First-principles data

## KYF4 [R-3m]
LDA results
remark: doubtful
hole effective mass mh* harmonically averaged over directions: 2.136 m₀

## HfZrTi2O8 [Amm2]
GGA-PBE results
remark: doubtful
hole effective mass mh* harmonically averaged over directions: 1.165 m₀

## Cd3TeSe2 [Cmc21]
r²SCAN results
hole effective mass mh* harmonically averaged over directions: 0.265 m₀

## InGa3Se2S2 [P3m1]
PBE+D3(BJ) results
hole effective mass mh* harmonically averaged over directions: 0.290 m₀
ΔH_mix relative to In2SeS (P-6m2) and Ga2SeS (P-6m2): 21.08 meV/atom